Calculated properties

Within LAK on r2SCAN geometries, an H atom (of a hydroxyl; nearest O at 0.981 and 2.53 Å; its O has Zn at 2.08 Å (which has 5 O), In at 2.17 Å (6 O), In at 2.32 Å (6 O)) at interstitial H (charge -1; as a hydroxyl; nearest metals In at 2.2 Å, In at 2.5 Å, Zn at 2.5 Å, In at 2.9 Å and Zn at 3.2 Å) in amorphous In-Zn oxide (In:Zn = 2:1) (remark: such values missed their lab check, which had only other elements; a learned potential made the glass; it may ionize in a larger cell; metals trap two of the electrons, and in HSE06 such forms are almost never as stable as charge +1) is found to have a quadrupole coupling C_Q of ²H of 0.261 MHz and a field-gradient asymmetry η of 0.07.